Formula & Symmetry & System & Method & Remark & Result \\
\hline
KTlAu$_{2}$Te$_{2}$ & P$\bar{3}$m1 & neutral V$_{\mathrm{Au}}$ center, 24-atom cell, from the pure elements & DFT (PBEsol) & - & formation energy 0.15 eV \\
Mg$_{14}$SiSb & P$\bar{6}$m2 & Li$_{\mathrm{Mg}}$ center (next to 10 Mg and 2 Sb), 7.14% Li & revTPSS & doubtful: the average over energy may be far from the value at the Fermi level itself, and can even change the other way & density of states within about 0.4 eV of the Fermi level 0.371 states/eV per atom \\
Sc3HfAl8 & Cm & neutral Al vacancy (site 4 of 4), 36-atom cell, from the pure elements & vdW-DF-cx & doubtful: it includes the strain energy of another functional's geometry & formation energy 2.02 eV \\
IrFe$_{8}$ & I4/mmm & - & DFT (r2SCAN) & doubtful: it relaxed to a cell whose proportions differ from the given one's by over 8% & magnetic moment 2.59 μB/atom \\
Mo2SeTe3 & - & neutral Mo-on-Se antisite in a sheet, 36-atom cell & HSE12 & doubtful & work function 4.46 eV \\
Ba$_{5}$SrSO$_{5}$ & Cm & - & SevenNet-0 (machine-learned potential) & - & formation energy -2.45 eV/atom \\
monoclinic aluminium niobate & - & Fe$_{\mathrm{Al}}$ center, 12.5% Fe & PBEsol+DMFT & - & largest lasting moment of a d shell in the paramagnet 4.673 μB; largest instantaneous moment of a d shell 4.704 μB \\
SrLa2SnO6 & P21/c & (001) surface, 9.0 Å film & hybrid DFT (HSE06) & - & ionization potential 5.91 eV \\
mercuric tellurite & P$\bar{1}$ & Cd$_{\mathrm{Hg}}$ center (5-fold site), 1 in 8 & SevenNet-l3i5+D3(BJ) (machine-learned potential) & - & substitution energy -1.73 eV \\
La$_{5}$Y$_{3}$S$_{8}$ & R$\bar{3}$m & neutral V$_{\mathrm{La}}$ center (site 1 of 3), 32-atom cell, from the pure elements & DFT (r2SCAN) & - & formation energy 2.22 eV \\
Ba$_{5}$ZnIn$_{2}$(0 1 0) surface & Pbam & 21.2 Å film & hybrid DFT (HSE06) & - & density of states within about 0.2 eV of the Fermi level 0.611 states/eV per atom \\
RbVOI4 & C2/m & - & DFT-LDA & - & density of states within about 0.4 eV of the Fermi level 0.465 states/eV per atom; spin polarisation near the Fermi level 37.26 %; largest spin moment on one atom 0.836 μB \\